Simulation summary

| crystal | symmetry | case | theory | remark | result |
|---|---|---|---|---|---|
| HZO | Pc, no. 7 | N–vacancy complex (NO–VO), polar orthorhombic phase, Hf and Zr in alternate (001) planes, charge -1, on the O site with 2 Hf at 2.12 to 2.24 Å and 2 Zr at 2.15 to 2.26 Å and the O site with 2 Hf at 2.13 to 2.25 Å and 2 Zr at 2.13 to 2.26 Å, atom: O with 2 Zr at 2.10 to 2.15 Å and 1 Hf at 2.12 Å, 4.3 Å from the defect | PBEsol ΔSCF on r2SCAN geometries | such values missed their lab check | O 1s XPS chemical shift vs. the equivalent site in the defect-free crystal -0.29 eV; O 1s core-level binding energy shift relative to the average over O sites in the perfect crystal -0.51 eV |
| isolated neutral Ti–Tl diatomic system | - | lowest-energy spin-unrestricted solution found | scalar-relativistic ωB97M-V | unlike r2SCAN's | net number of unpaired spins at a separation of 0.5 Å 1; net number of unpaired spins at a separation of 1.2 Å 3; net number of unpaired spins at a separation of 2.4 Å 3 |
| process e⁻ + NbO(NH2)3 → NbO(NH2)2⁻ + NH2 (DEA, gas phase) | - | - | PBE0-D3(BJ)//ωB97X-D3(BJ) | not checked against measurements; a structure keeps a stray imaginary mode | 0 K thermochemical threshold energy 3.44 eV |
| the gas-phase dissociation Mo(CO)2(PF3) → Mo(CO)2 + PF3 | - | - | PBE0-D3(BJ)//ωB97X-D3(BJ) | not checked against measurements; a ground state's spin is unsure | energy required to break the bond at T = 0 K 2.49 eV |
| monoclinic HfO2 | P21/c | P on O's site, on the O site with 3 Hf neighbours at a mean 2.08 Å, net spin 0 μB at charge +1 and 1 μB at charge 0 | HISS | it has rearranged away from the named sites; a lower electronic state was found; one charge is never the lowest (negative U); other motions may carry the capture; the carrier changes its orbital on the way; the host also self-traps holes; such barriers missed their lab check, and real ones can be far lower | Marcus barrier for valence-band hole capture by the 0 charge state 0.54 eV |
| zirconium dioxide | P42/nmc, no. 137 | Zr-site Sr (SrZr) | r2SCAN meta-GGA | - | shortest Sr–O bond length, q = 0 2.35 Å; off-centre displacement of the Sr atom at charge 0 0.09 Å |
| gas-phase addition of HI to WO2Cl2 to form WO(OH)Cl2I | - | - | ωB97X-D3(BJ) | - | H···I distance for the cleaved bond in the product 3.14 Å; Mayer bond order (MBO) of the cleaved H–I bond in the product 0.00; product W-I bond length (bond formed by the reaction) 2.66 Å; MBO of the newly formed W–I bond in the product 1.02; product H-O bond length (bond formed by the reaction) 0.96 Å; MBO of the newly formed H–O bond in the product 0.93 |
| the reaction CH3C(CH2)(CH3)N* → CH3C(CH3)N* + CH2* on Si-terminated TaSi2(10-12) | - | - | rev-vdW-DF2 | this method missed its lab check; the barrier may be far too high, as the path may not begin at the reactant's lowest pose | intrinsic activation energy of the surface step, from the adsorbed reactant 1.38 eV |